DFT results

compound  space group  system  method  remark  result  experiment
zinc blende Al0.83Sc0.17N with compensating cation and N vacancies on 4.17% and 4.17% of their respective sites  -  zero pressure, one Al38Sc8N46 SQS  r2SCAN  -  a 4.465 Å  -
rutile TiO2 with 1 Hf for Ti in 8 formula units  -  (001) film at +2% biaxial strain, space group C2, the ideal rutile cell's axes a ≤ b  r²SCAN+rVV10  not checked against measurements  lattice constant a 4.713 Å; lattice parameter b 4.713 Å; lattice constant c 2.956 Å; formula-unit volume 32.83 Å^3; maximum lattice angle deviation from 90° 0.5 deg  -
(Be, Si)-codoped w-AlN with Be on 16.7% and Si on 16.7% of cation sites  -  zero pressure, one Al32Be8Si8N48 SQS  HSE06  not checked against measurements  a 3.039 Å; c 4.865 Å  -
polar orthorhombic (Pca21) HfO2 with Se on 6.25% of the anion sites  -  stress-free, Hf32O60Se4 cell  r²SCAN+rVV10  not checked against measurements  a 5.297 Å; lattice constant b 5.121 Å; c 5.108 Å  -
Ca3Ga5  Cmcm  lattice constants ordered as a < b < c  r2SCAN  -  lattice constant a 4.430 Å; lattice parameter b 10.706 Å; lattice constant c 14.938 Å  -
BaCu8P4  I4/m  -  r2SCAN  -  lattice constant a 10.140 Å; lattice constant c 3.836 Å  a = 10.192, c = 3.878 Å
layered hexagonal (held flat) AlN with Be on 4.17% of the cation sites and O on 4.17% of the anion sites  -  stress-free, one quasi-random Al46Be2N46O2 cell  r²SCAN+rVV10  not checked against measurements  a 3.282 Å; c 4.123 Å  -
(Mg, Zr)-codoped w-AlN with Mg on 16.7% and Zr on 16.7% of cation sites  -  film orientation (0001), +1% biaxial strain, Al32Mg8Zr8N48 simulation cell, one quasi-random structure  PBEsol  not checked against measurements  a 3.283 Å; c 4.973 Å  -
8-formula-unit SrTiO3 perovskite supercell with 5 Ba substituted for Sr  -  Cm structure, one quasi-random supercell, no external stress, pseudo-cubic axes a, b, c from shortest to longest  LDA  not checked against measurements  lattice constant a 3.910 Å; lattice parameter b 3.914 Å; lattice constant c 3.914 Å; formula-unit volume 59.90 Å^3; avg. ∠M–X–M (X = anion linking MX₆ octahedra) 175.4 deg; maximum lattice angle deviation from 90° 0.1 deg  -
Pca2_1 HfO2:(La,Ti) with 12.5% La and 6.25% Ti on the cation sublattice and 3.12% charge-compensating V_O on the O sublattice  -  zero pressure, one Hf26La4Ti2O62 SQS  r²SCAN+rVV10  not checked against measurements; the polar phase is strongly distorted  a 5.278 Å; lattice constant b 5.115 Å; c 5.108 Å  -
GaN in the flat-layer P6_3/mmc-type hexagonal structure (planarity imposed), with Zn on 25% and Ti on 25% of cation sites  -  zero pressure, one Ga24Zn12Ti12N48 SQS  r²SCAN+rVV10  not checked against measurements  a 3.371 Å; c 4.549 Å  -
Ruddlesden-Popper form of Sr2TiO4  -  (001) film, +0.5% epitaxial strain, I4/mmm phase, ideal RP cell axes, a ≤ b  r²SCAN+rVV10  not checked against measurements  lattice constant a 3.895 Å; lattice parameter b 3.895 Å; lattice constant c 12.515 Å; formula-unit volume 94.95 Å^3; avg. ∠M–X–M (X = anion linking MX₆ octahedra) 180.0 deg  -